Simulation summary

Crystal; System; Method; Remark; Initial-state O 1s core-level shift (CLS) from the mean O binding energy in the defect-free film [eV]; O 1s binding energy shift in the initial-state approximation, relative to the same atom without the defect [eV]
amorphous InGaZnO4; "O atom (bonded to 1 In, 1 Ga and 1 Zn; 3.55 Å from the defect) at interstitial H (charge -1; as H on metal; nearest metals In at 1.8 Å, In at 1.8 Å, Ga at 2.7 Å, Ga at 3.1 Å and In at 3.2 Å)"; DFT-r2SCAN; "not checked against measurements; a learned potential made the glass; usually not the lowest form at this charge; without the cell's charged background, about 0.2 eV higher per unit of positive charge; with the core hole its sign may differ"; -0.45; -0.15